DFT results

(001) Cu<sub>3</sub>Al<sub>2</sub> surface (C2/m), 12.7 Å thick | PBEsol | ⟨d<sub>NN</sub>⟩ 2.482 Å | distance between the top and bottom atomic planes of the slab 11.34 Å | separation of the closest pair of atoms 2.425 Å
NbMoS<sub>4</sub> (C2/m), nanosheet, number of layers: 2 | PBE+D3(BJ) | ⟨d<sub>NN</sub>⟩ 2.417 Å | thickness between the outermost atoms 9.110 Å | average interlayer spacing 5.966 Å
Nb<sub>2</sub>Mn, (0001)-oriented slab, slab thickness ca. 11 Å, Miller indices {111} in the underlying cubic lattice, Ti substitution at the outermost Nb positions | PBE | ⟨d<sub>NN</sub>⟩ 2.635 Å | thickness between the outermost atoms 10.12 Å | distance from a substituted site to the nearest host atom in the film 2.717 Å
(100) AgLiS surface (Cmcm), 4.5 Å thick | LDA | ⟨d<sub>NN</sub>⟩ 2.328 Å | distance between the top and bottom atomic planes of the slab 2.747 Å | separation of the closest pair of atoms 2.316 Å
AuAg, (11-20)-oriented slab, slab thickness ca. 9 Å, Miller indices {110} in the underlying cubic lattice, Hg substitution at the outermost Ag positions | PBEsol | ⟨d<sub>NN</sub>⟩ 2.811 Å | thickness between the outermost atoms 7.488 Å | distance from a substituted site to the nearest host atom in the film 2.881 Å
MnNbSi2 (P21), (001) surface, 14.3 Å film | PBEsol | ⟨d<sub>NN</sub>⟩ 2.348 Å | distance between the top and bottom atomic planes of the slab 12.39 Å | separation of the closest pair of atoms 2.282 Å
(010) PtZnGa<sub>8</sub> surface (C222), 5.8 Å thick | PBE | ⟨d<sub>NN</sub>⟩ 2.602 Å | distance between the top and bottom atomic planes of the slab 3.025 Å | separation of the closest pair of atoms 2.600 Å
ScInN2 (P3m1), (11-20) surface, 7.1 Å film | PBEsol | ⟨d<sub>NN</sub>⟩ 2.055 Å | distance between the top and bottom atomic planes of the slab 5.446 Å | separation of the closest pair of atoms 2.008 Å
rock-salt HfN (Fm-3m), (110) surface, 9.6 Å film | PBE | ⟨d<sub>NN</sub>⟩ 2.203 Å | distance between the top and bottom atomic planes of the slab 7.868 Å | separation of the closest pair of atoms 2.146 Å
Hf<sub>4</sub>PtCd, (100)-oriented slab, ~12 Å thick ({001} of the parent tetragonal lattice), outermost Hf replaced by Ta | PBE | ⟨d<sub>NN</sub>⟩ 2.786 Å | thickness between the outermost atoms 9.577 Å | distance from a substituted site to the nearest host atom in the film 2.657 Å
NbIr3 (Pm-3m), (111) surface, 6.8 Å film | PBE | ⟨d<sub>NN</sub>⟩ 2.706 Å | distance between the top and bottom atomic planes of the slab 4.423 Å | separation of the closest pair of atoms 2.691 Å
(100) Mg<sub>2</sub>SnSiN<sub>4</sub> surface (I-4), 9.4 Å thick | PBEsol | ⟨d<sub>NN</sub>⟩ 1.865 Å | distance between the top and bottom atomic planes of the slab 8.606 Å | separation of the closest pair of atoms 1.727 Å
Sn<sub>3</sub>ZnO<sub>4</sub> (I4mm), nanosheet, number of layers: 2 | PBE+D3(BJ) | ⟨d<sub>NN</sub>⟩ 2.101 Å | thickness between the outermost atoms 6.973 Å | average interlayer spacing 4.626 Å
(11-20) Co<sub>2</sub>NiSi<sub>6</sub> surface (P-3m1), 5.7 Å thick | PBEsol | ⟨d<sub>NN</sub>⟩ 2.288 Å | distance between the top and bottom atomic planes of the slab 3.845 Å | separation of the closest pair of atoms 2.272 Å
(010) CoFe surface (Cmmm), 15.9 Å thick | PBEsol | ⟨d<sub>NN</sub>⟩ 2.405 Å | distance between the top and bottom atomic planes of the slab 14.11 Å | separation of the closest pair of atoms 2.357 Å
(100) monoclinic aluminum orthoniobate surface, 17.4 Å thick | PBEsol | ⟨d<sub>NN</sub>⟩ 1.860 Å | distance between the top and bottom atomic planes of the slab 15.99 Å | separation of the closest pair of atoms 1.780 Å